First-principles data

ordered MgS0.5Te0.5 (space group #8) | LAK (remark: doubtful: it includes the strain energy of another functional's geometry) | total energy with respect to the I-42d-ordered phase 48.40 meV/atom
AgZnTe2 (space group #39) | r2SCAN (remark: doubtful: it includes the strain energy of another functional's geometry) | total energy with respect to the I-42d-ordered phase -1.290 meV/atom
Ti2Pd2GaSb (space group #31) | r2SCAN | total energy with respect to the I-42d-ordered phase 4.101 meV/atom
ZnGeAs2 (space group #25) | r2SCAN | total energy with respect to the I-42d-ordered phase 26.92 meV/atom
AgAlS2 (space group #115) | PBEsol+D3(BJ) (remark: doubtful: it includes the strain energy of another functional's geometry) | total energy with respect to the I-42d-ordered phase 33.34 meV/atom
CuInS2 (space group #39) | HSE06 (remark: doubtful: it includes the strain energy of another functional's geometry) | total energy with respect to the I-42d-ordered phase 39.46 meV/atom
LiAlO2 (space group #8) | vdW-DF-C09 (remark: doubtful: it includes the strain energy of another functional's geometry) | total energy with respect to the I-42d-ordered phase 131.4 meV/atom